DFT results

Task: estimate the DFT-r2SCAN result for Si substituting for Ti at the Σ3 (112)[1-10] symmetric tilt grain boundary in rock-salt TiN (solute swapped for a Ti atom 1.2 Å from the plane of the boundary, one per 0.88 nm² of boundary area) (remark: not checked against measurements).
Answer: segregation energy from a substitutional site in bulk TiN (negative if bound) -1.03 eV